Computed values

r2SCAN run on beta-Ga₂O₃, N substitutional on O complexed with a Ga monovacancy, Ga site with 4 O neighbours at a mean 1.84 Å and O site with 3 Ga neighbours at a mean 1.87 Å, magnetic moment 2 μ_B at q = 0 and 1 μ_B at q = -1 (remark: one charge is never the lowest (negative U); the host also self-traps holes; from an extrapolated curve; such barriers missed their lab check, and real ones can be far lower) finished: ΔEb for hole capture, q = -1 (classical, from potential energy curves along the configuration coordinate) = 0.12 eV
PBEsol ΔSCF on HSE06 geometries run on Al2O3 on Si(001), O atom (bonded to 3 Al at 1.77 to 1.94 Å; 5.1 Å from the defect's centre; 2.7 Å into the amorphous Al2O3 from the interface) at an O vacancy (charge 0; 4.3 Å into the amorphous Al2O3 from the interface) in a stack (remark: atoms' shifts narrowly missed their lab check; one small model of the interface) finished: O 1s chemical shift relative to the same atom in the absence of the defect = 0.02 eV, initial-state O 1s binding energy shift relative to the same atom in the defect-free structure = 0.02 eV, final-state component of the O 1s CLS vs. the same atom in the defect-free cell = 0.00 eV
binary-encounter-Bethe (BEB) theory on G0W0 levels//ωB97X-D3(BJ) run on gaseous RuOF2, name: difluorooxoruthenium (remark: not checked against measurements) finished: maximum total electron-impact ionization cross section = 8.74 Å², electron energy at the ionization cross section maximum = 103 eV
optB88-vdW//rev-vdW-DF2 run on the reaction PCH3* → CH3* + P* on Cu(111) (remark: not checked against measurements) finished: reaction energy E_rxn, non-interacting separate adsorbates = 0.67 eV
HSE06-D3(BJ)//r2SCAN+rVV10 run on Si(100)-(2×1), with one NH2 and one H on each dimer, and every NH2 on the same side of the row, reaction N-H* + AlCl3 → N-AlCl2* + HCl (first ligand exchange), 1.18 nm² cell (remark: its k-points omit Γ, so the gap may be too wide) finished: calculated energy gap of the unreacted thin slab including surface states = 1.96 eV, ε_HOMO of the starting slab relative to the vacuum level = -4.84 eV, E_LUMO of the slab vs. vacuum (before the step) = -2.87 eV, calculated thin-slab band gap including surface states after the reaction and removal of any gaseous product = 1.97 eV, ε_HOMO of the product slab relative to the vacuum level after removal of any volatile product = -5.83 eV, lowest unoccupied energy level of the product slab with respect to vacuum, without any gaseous by-product = -3.86 eV
r2SCAN + one-dimensional multiphonon theory with HSE06 coupling run on monoclinic ZrO2 (P21/c), As on Zr's site, net spin 1 μB at charge -2 and 0 μB at charge -3 (remark: one charge is never the lowest (negative U); the same atoms are lower as another defect; such values missed their lab check badly, and real capture can be far faster) finished: direct multiphonon electron capture cross-section at 300 K, charge state -2 = 6.8e-21 cm²
ωB97M-V without VV10//ωB97X-D3(BJ) run on gaseous Te(NEtMe)2, name: bis(ethylmethylamido)tellurium finished: μ = 1.18 D
r2SCAN ΔSCF on r2SCAN+rVV10 geometries run on GaAs(110) (clean surface), Cl atom (bonded to Ga of the surface) of reacted SiHCl3 (split into Cl2HSi (on As) and Cl (on Ga)), surface coverage 0.74 nm⁻² (remark: its lab check passed, but had no case like this; other products may be lower) finished: Cl 2p3/2 BE (vs. E_vac of the adsorbate-free surface, one-point calibration to experiment) = 202.87 eV
rev-vdW-DF2 run on reaction Hf(N(CH3)2)3Cp(NH)* + H* → Hf(N(CH3)2)2Cp(NH)* + HN(CH3)2* on Hf/N-terminated HfN(100) (remark: this method missed its lab check; a much lower path may exist; only an estimate, as no saddle converged) finished: reaction barrier referenced to the separately adsorbed reactants = 1.77 eV
HISS + one-dimensional multiphonon theory with HSE06 coupling run on wurtzite GaN (P6₃mc), F substitutional on N complexed with a Mn substitutional on Ga, total spin moment of 4 μB in the 0 charge state and 5 μB in the -1 charge state (remark: one charge is never the lowest (negative U); may be a broken-symmetry spin state; it has rearranged away from the named sites; such values missed their lab check badly, and real capture can be far faster) finished: direct multiphonon electron capture cross-section at 300 K, charge state 0 = 2.1e-14 cm²
r2SCAN+rVV10 on rev-vdW-DF2 geometries run on pristine (110) surface of rutile SnO₂, ordered monolayer of the phosphonic acid C10H6F17O3P (R-PO(OH)2 → RPO3H* + H*, R = 1H,1H,2H,2H-perfluorodecyl, H* on a surface anion) (remark: not checked against measurements; sensitive to the slab's thickness; a small difference, which magnifies errors; at one density or more, protons moved, so the layer isn't quite the equation's product) finished: reaction energy per additional molecule as coverage goes from 1.86 to 2.33 nm⁻² (negative if favourable) = -4.8 eV
r2SCAN run on TiO₂ (I4₁/amd), (101) surface plane, anatase structure, 17.6 Å slab, relaxed in the 1×1 cell, cut between atomic planes 1.18 Å apart, with O outermost on both sides, for the Ti atom 0.85 Å below the outermost atom (remark: may depend on the slab's thickness) finished: vertical shift from the bulk lattice site (positive towards the vacuum) = -0.14 Å, in-plane displacement from the bulk position = 0.01 Å, QTAIM atomic charge = 2.28 e, nearest Ti–O separation = 1.774 Å